Relaxed structures from a DFT study of P on Si's site in ZrSiO4 (I41/amd)

They can include metastable forms, forms that only their symmetry keeps from distorting, and reference structures, such as a clean host or a free molecule. Many lattices were held, and may come from another functional. Learned potentials proposed many of the starting structures, and made any amorphous part.

A supercell with the defect (120 O, 1 P, 29 Si and 30 Zr atoms, charge -2, net moment 3 μB), relaxed in HSE06:
180
Lattice="-9.9342 3.3114 -8.982 3.3114 9.9342 8.982 9.9342 -3.3114 -8.982" pbc="T T T"
O 0.014 0.437 -16.8
Si 0.028 1.654 -15.711
O 1.267 1.658 -14.662
O -1.149 1.671 -14.623
Zr -3.313 1.691 -14.208
O 3.333 -0.441 -13.811
O 0.009 3.762 -13.133
Zr -0.015 1.645 -12.722
O -4.555 1.667 -12.254
O -2.086 1.682 -12.263
O 2.102 1.668 -12.309
O 2.09 4.976 -11.644
Zr 6.636 -1.651 -11.216
Si -3.314 1.659 -11.215
Si 3.314 1.659 -11.23
Zr -0.007 4.975 -11.224
O 0.009 0.517 -10.827
O -6.63 2.865 -10.809
O 0.007 2.935 -10.778
O 3.307 2.881 -10.155
O 3.327 0.45 -10.145
O -3.309 2.873 -10.129
O 3.315 7.055 -10.146
Si 0.004 1.691 -9.732
Si 6.623 1.66 -9.731
Zr -3.312 4.972 -9.728
Zr 3.298 4.965 -9.718
O 5.406 -1.669 -9.315
O 7.843 -1.667 -9.306
O -5.403 4.948 -9.309
O -1.222 4.997 -9.304
O 1.217 5 -9.305
O 5.409 4.965 -9.317
O -1.219 1.669 -8.653
O 5.404 1.67 -8.656
O 1.219 8.279 -8.661
O 1.22 1.671 -8.647
Si 6.619 -1.663 -8.229
Zr -3.302 1.665 -8.231
Zr 3.311 1.653 -8.234
Si -6.621 4.959 -8.235
Si -0.003 4.986 -8.224
Zr 3.316 8.277 -8.236
O 3.304 -0.438 -7.82
O -3.325 3.756 -7.815
O 3.327 3.755 -7.827
O -3.333 6.188 -7.82
O 3.329 6.182 -7.818
O 6.619 -0.419 -7.194
O -6.622 3.738 -7.166
O -0.003 3.741 -7.191
O 6.651 3.749 -7.172
O -6.619 6.182 -7.166
O -0.001 6.217 -7.165
O 6.647 6.189 -7.182
Zr -0.003 8.282 -6.756
Zr 6.624 1.648 -6.725
Zr 0.005 1.666 -6.726
Si -3.342 4.973 -6.733
Si 3.345 4.964 -6.731
O -2.098 1.645 -6.326
O 2.102 1.642 -6.321
O -4.523 1.658 -6.319
O 4.527 1.673 -6.322
O 8.728 1.663 -6.326
O -4.532 8.281 -6.324
O -2.095 8.277 -6.314
O 2.082 8.279 -6.324
O 4.526 8.276 -6.339
O -4.573 4.968 -5.673
O 4.589 4.967 -5.689
O 8.72 4.975 -5.654
O 2.17 4.948 -5.641
O -2.167 4.975 -5.638
Si 3.311 8.278 -5.252
Si -3.305 1.653 -5.24
Si 3.314 1.66 -5.24
Si 9.934 1.655 -5.237
Zr 0.003 4.933 -5.224
Zr -6.627 4.963 -5.232
Zr 6.628 4.981 -5.244
Si -3.319 8.278 -5.245
O -0.003 0.378 -4.799
O 6.627 0.529 -4.841
O 0.007 2.781 -4.839
O 6.635 2.93 -4.806
O -6.623 7.062 -4.822
O 6.648 7.072 -4.836
O -0.032 7.117 -4.733
O -0.033 9.442 -4.733
O 3.301 0.44 -4.164
O -3.305 2.865 -4.161
O 3.328 2.866 -4.155
O 9.93 2.882 -4.169
O 3.324 7.047 -4.205
O -3.338 7.067 -4.161
O -3.337 9.488 -4.16
O 3.324 9.51 -4.205
Zr -3.297 4.96 -3.76
Si 0.006 1.61 -3.741
Si 6.626 1.701 -3.743
Zr 3.299 4.979 -3.741
Zr 9.934 4.971 -3.74
Si -6.636 8.275 -3.745
P -0.041 8.279 -3.742
Si 6.666 8.281 -3.744
O 1.227 4.941 -3.281
O -5.397 4.968 -3.317
O -1.242 4.955 -3.272
O 5.413 4.974 -3.329
O 7.85 4.987 -3.311
O -1.208 1.635 -2.654
O 1.217 1.628 -2.653
O 5.414 1.669 -2.657
O 7.839 1.685 -2.656
O -5.42 8.276 -2.663
O -1.228 8.278 -2.744
O 1.106 8.28 -2.724
O 7.897 8.275 -2.684
O 5.492 8.28 -2.647
Zr 3.314 1.645 -2.251
Zr -3.36 8.275 -2.259
Zr 3.335 8.281 -2.265
Si -0.002 4.962 -2.232
Si 6.62 4.975 -2.248
O -3.315 3.748 -1.818
O 3.318 3.692 -1.804
O 9.93 3.758 -1.829
O 3.314 6.112 -1.844
O -3.316 6.193 -1.825
O 9.943 6.187 -1.827
O -3.313 10.355 -1.824
O 6.618 3.757 -1.169
O -0.005 6.192 -1.16
O 6.63 6.18 -1.159
O -0.008 10.364 -1.161
O -0.003 3.748 -1.148
Si 3.309 4.933 -0.757
Si 9.934 4.972 -0.752
Zr 6.61 8.282 -0.762
Si -3.308 11.58 -0.756
Zr 0.004 1.65 -0.743
Zr 0.015 8.277 -0.719
O -2.09 8.275 -0.363
O 2.094 1.641 -0.326
O 2.066 8.28 -0.316
O 4.539 8.279 -0.296
O 2.093 4.947 0.332
O 4.522 4.95 0.335
O -2.089 4.971 0.322
O 8.717 4.969 0.325
O -4.525 11.581 0.321
O -2.091 11.588 0.324
Zr 6.614 4.973 0.742
Si -3.296 8.275 0.734
Si 3.301 8.28 0.744
Zr -0.002 4.956 0.751
O 0.019 2.867 1.163
O -0.006 7.063 1.172
O 6.608 7.057 1.165
O -0.009 9.492 1.172
O 9.931 7.037 1.812
O 3.286 7.053 1.817
O 3.287 9.496 1.825
Zr 3.307 4.961 2.234
Si 6.589 8.278 2.241
Zr -3.307 11.591 2.238
Si -0.002 8.278 2.252
O 1.219 4.965 2.667
O 1.212 8.27 3.325
O 5.354 8.272 3.299
O 7.761 8.277 3.343
Zr 3.304 8.266 3.736
O 3.305 6.176 4.159
O 0.019 10.366 4.813
Zr 6.634 8.281 5.218
O 2.09 8.259 5.669
O 4.532 8.257 5.662
Si 3.316 8.268 6.735
O 3.314 9.484 7.815
